First-principles data

formula	symmetry	method	computed electronic band gap [eV]
HfPd2Te3Se3	P3m1	BEEF-vdW	0.00